Calculated properties

## Cs3TaO2S2 [Imm2], at 0.5 GPa
DSH results
calculated smallest direct gap: 5.685 eV

## Ca8N4Se [F-43m]
PBEsol+D3(BJ) results
remark: doubtful: it includes the strain energy of another functional's geometry
E_form: -1.05 eV per atom

## Sc2AuIn [No. 123], 1 GPa
revTPSS results
DOS within ~0.2 eV of E_F: 0.779 states/eV per atom

## CaRuO4 [I41/a], +1% biaxial strain in the (001) plane
DFT (PBEsol) results
magnetization M: 0.00 μ_B/atom